Computed values

With DFT-PBE, we obtain for Li<sub>8</sub>VO<sub>6</sub> (R-3) (+2% isotropic strain within the (0001) plane) a magnetization M of 0.1 μB/atom. With DFT-PBE, we obtain for ordered PtGe<sub>0.5</sub>Si<sub>0.5</sub> (Pmc2<sub>1</sub>) an E<sub>f</sub> of -0.6 eV atom⁻¹. Experimentally, Co2FeAl (Fm-3m) has a = 5.73 Å (298 K). Calculations on Co2FeAl (Fm-3m) with DFT-PBEsol yield an a-axis length of 5.642 Å, a crystal density of 7.422 g/cm3 and a mean nearest-neighbour distance of 2.443 Å. Calculations on TiV<sub>2</sub>NbO<sub>8</sub> (Cmmm) (+2.4% isotropic strain within the (100) plane) with DFT-HSE06 yield a magnetization M of 0.2 μB/atom. Calculations on a freestanding sheet of BiSb<sub>5</sub>Te<sub>9</sub> (uniaxially strained by +2% along a shortest lattice vector) with WC yield a hole effective mass (harmonic mean over directions) of 0.434 m0. With PBE+U, we obtain for ordered Na<sub>1.5</sub>Li<sub>0.5</sub>MnO<sub>3</sub> (P-31m) a magnetization M of 0.5 μB/atom. With PET-OMat-S (machine-learned potential), we obtain for Mn<sub>3</sub>Co<sub>3</sub>AsP<sub>2</sub> (P-62m) a compression modulus of 168 GPa. With PBE+D2, we obtain for ordered CuGa<sub>0.5</sub>Al<sub>0.5</sub>O<sub>2</sub> (P2/m) (under 10 GPa) (remark: doubtful) a hole effective mass (harmonic mean over directions) of 0.982 m0. Calculations on BiRuAl<sub>2</sub>O<sub>6</sub> (R3) with PET-OMat-S (machine-learned potential) yield a c<sub>44</sub> of 65.39 GPa, a Poisson's ratio (Voigt–Reuss–Hill average) of 0.303, a longitudinal acoustic velocity (polycrystalline average) of 6.079 km s⁻¹, a transverse sound velocity v<sub>t</sub> of the polycrystalline aggregate of 3.233 km s⁻¹ and a θ<sub>D</sub>^el of 486.9 K. With DFT-PBE, we obtain for LaCrPb (P6<sub>3</sub>/mmc) a volume of 27 Å^3/atom. Calculations on HfS<sub>2</sub> (P-3m1) (with the lattice vectors of HfSe<sub>2</sub>) with DFT-HSE06 yield a calculated direct band gap of 2.852 eV. With PBE+D3, we obtain for a freestanding sheet of Cd<sub>2</sub>ZnCl<sub>6</sub> (biaxial strain ε<sub>∥</sub> = +2.4%) an ionization energy of 8.0 eV.